DFT results

With r2SCAN on HSE06 geometries, we obtain for V_{Al} in corundum (Al2O3) (charge +2, spin 3/2, about C1 symmetry, nucleus: Al with 6 O at 1.82 to 1.99 Å, 1.94 Å from the atom with the most spin) (remark: a lower, rearranged state exists; the state is in doubt; the isotropic part lacks core polarization) an isotropic ²⁷Al hyperfine coupling a of -7.03 MHz and an axial ²⁷Al hyperfine coupling b (A∥ = a + 2b) of 0.36 MHz.

Calculations on Ge_{N} in w-AlN (charge 0, spin 1/2, about C1 symmetry, nucleus: Al with 3 N at 1.85 to 1.89 Å and 1 Ge at 2.27 Å, 2.27 Å from the atom with the most spin) with r2SCAN on HSE06 geometries (remark: the isotropic part lacks core polarization) yield an isotropic ²⁷Al hyperfine coupling a of 72.8 MHz and an axial ²⁷Al hyperfine coupling b (A∥ = a + 2b) of 13.6 MHz.